First-principles data

PBEsol+D4 gives the (110) facet of ZnCdO₂ [P4/mmm, tetragonal] (4.6 Å thick film) (remark: doubtful) a DOS near E_F (about ±0.2 eV) of 0.053 states/eV per atom. DFT (PBEsol) predicts that cubic ZnTe (remark: doubtful) has a relative permittivity ε_r (electronic contribution, averaged over directions) of 9.129. In the lab, it shows an electronic permittivity of 7.28 (sphalerite).